First-principles data

With PBEsol, harmonic, we obtain for CaBiO2Cl (space group I4mm) a lowest non-acoustic phonon frequency at Γ using the PBEsol functional (negative values denote imaginary modes) of 68 cm-1, a highest zone-centre vibrational frequency in PBEsol neglecting LO–TO splitting of 475 cm-1, a lowest phonon frequency at cell-doubling q-points (PBEsol, negative if imaginary) of 20 cm-1, a GGA-PBEsol frequency of the leading phonon instability (negative, 0 if absent) of 0 cm-1, a maximum phonon frequency (PBEsol) of 590 cm-1 and a ⟨ωph⟩ from PBEsol of 244 cm-1.